Calculations on TcFr$_2$F$_6$ [P$\bar{3}$m1, no. 164] with r²SCAN shifted to the HSE06 gap yield a refractive index in the long-wavelength limit of 1.59, a clamped-ion dielectric permittivity ε(∞) of 2.54, a refractive index n (λ = 589 nm) of 1.61, a Δn(λ → ∞) of 0.018, a Δn(589 nm) of 0.018 and a ν$_d$ of 65.
Calculations on CaBeSi2O6 [C2/c] with r2SCAN meta-GGA yield an average volume per atom of 12 A^3/atom.
With r²SCAN+U, we obtain for Nb$_2$Ni$_4$O$_9$ [Pbcn, no. 60] a hydrostatic pressure coefficient of the energy gap of 5.7 meV/GPa, a calculated ∂E$_g$/∂(ln V) of -1.03 eV, a calculated slope of the minimum direct gap vs. ln(V/V$_0$) of -0.37 eV, a volume scaling exponent of the magnetic moment of 0.09 and a bulk modulus (K) of 180 GPa.
Calculations on Ca3In2 [P42/mnm] with r2SCAN meta-GGA yield a spontaneous magnetization of 0.032 T and a P(E$_F$) of 35 %.
With r2SCAN meta-GGA, we obtain for Al$_3$Pd$_{12}$Cr [P4/mmm, no. 123] a mean Bader charge on chromium atoms of 1.03 e, a mean Bader charge on palladium atoms of -0.52 e and a mean Bader charge on aluminum atoms of 1.74 e.
Calculations on MoInF$_6$ [R$\bar{3}$, no. 148] with HSE06 hybrid DFT yield a calculated lowest direct bandgap of 3.48 eV.
With r²SCAN+rVV10, we obtain for C$_5$H$_9$N$_3$ [P2$_1$/c, no. 14] a number of 2p electrons per carbon atom in filled states of 2.7, an occupied C 2p band center relative to the valence band maximum of -5.76 eV, a number of 1s electrons per hydrogen atom in filled states of 0.7, an occupied H 1s band center relative to the valence band maximum of -6.10 eV, a number of 2p electrons per nitrogen atom in filled states of 3.7 and an occupied N 2p band center relative to the valence band maximum of -4.40 eV.
Calculations on Pt5Cu7 [P2] with r2SCAN meta-GGA yield an average volume per atom of 13 A^3/atom.
Calculations on Al$_3$Ga$_6$Zn$_2$ [R$\bar{3}$m, no. 166] with r2SCAN meta-GGA yield an ε$_2$^inter(3 eV) of 7.2 and an ε$_2$^inter(5 eV) of 1.3.
With r2SCAN meta-GGA, we obtain for CuZrLa$_2$ [Cmmm, no. 65] a mean Bader charge on lanthanum atoms of 0.42 e, a mean Bader charge on zirconium atoms of 0.58 e and a mean Bader charge on copper atoms of -1.42 e.
Calculations on LaMgAu2Ga2 [P-3m1] with r2SCAN meta-GGA yield a hyperbolic bandwidth of 0.00 eV and a mean imaginary part of the interband dielectric function from 800 to 2500 nm of 29.
With r²SCAN+rVV10, we obtain for C$_{12}$H$_{10}$Cl$_2$N$_6$S$_2$Zn [C2/c, no. 15] an electron effective mass along b of 2.1 m₀, an effective mass of electrons at an angle of 9° to [101] of 7.0 m₀ and an electron effective mass along a direction 23° from [001] of 20 m₀.
Calculations on NiPt6Cu [P4/mmm] with r2SCAN meta-GGA yield an average volume per atom of 14 A^3/atom.
Calculations on Al$_3$Ni$_2$Ce [P6/mmm, no. 191] with r2SCAN meta-GGA yield a volume scaling exponent of the magnetic moment of 5.36 and a bulk modulus (K) of 104 GPa.
With r²SCAN+rVV10, we obtain for Cs$_2$SiSeS$_2$ [C2/m, no. 12] an effective mass of electrons at an angle of 20° to [101] of 0.79 m₀, an electron effective mass along b of 2.2 m₀ and an effective mass of electrons at an angle of 2° to [10$\bar{1}$] of 2.5 m₀.
With r²SCAN+U shifted to the HSE06 gap, we obtain for Ni$_3$MgLi$_4$O$_8$ [P2/c, no. 13] a refractive index in the long-wavelength limit of 2.45, a clamped-ion dielectric permittivity ε(∞) of 5.98, a refractive index n (λ = 589 nm) of 2.88, a Δn(λ → ∞) of 0.217, a Δn(589 nm) of 0.318 and a direct absorption onset at α = 1 μm⁻¹ of 2.18 eV.
Calculations on K2CoBr2Cl4 [C2/m] with r²SCAN+U+rVV10 yield a net spin moment of 0.1 μB per atom.
Calculations on SiTe3 [Pnma] with r²SCAN+rVV10 yield a formation enthalpy of 0.0 eV atom⁻¹.
With r2SCAN meta-GGA, we obtain for PaCaNaO$_4$ [Imma, no. 74] an EFG tensor eigenvalue V$_{zz}$ for Na of -0.152 ×10²¹ V/m², a η of the EFG at Na of 0.89, a Na quadrupolar coupling magnitude of 0.382 MHz, a highest pure quadrupole resonance frequency of sodium of 0.214 MHz, an EFG tensor eigenvalue V$_{zz}$ for Ca of 2.91 ×10²¹ V/m² and a η of the EFG at Ca of 0.97.
Calculations on MgLiNaCl$_4$ [Imma, no. 74] with r2SCAN meta-GGA yield a minimum Li–Cl interatomic distance of 2.36 Å, a minimum Mg–Cl interatomic distance of 2.47 Å and a minimum Na–Cl interatomic distance of 2.69 Å.
Calculations on ReCeBa$_2$O$_6$ [C2/m, no. 12] with r²SCAN+U yield a hull distance of 10 meV/atom and a density of 7.56 g/cm³.
With r2SCAN meta-GGA, we obtain for ZnRh$_3$V$_2$ [P4/mmm, no. 123] an incompressibility of 215 GPa.
With r2SCAN meta-GGA, we obtain for SnGa$_5$In$_4$ [P4/nmm, no. 129] an ε$_1$ at 633 nm of -35 and an optical dielectric constant (imaginary part, 633 nm) of 27.
With r²SCAN+rVV10, we obtain for PuCaI$_6$ [R$\bar{3}$, no. 148] an average volume per atom of 42 A^3/atom.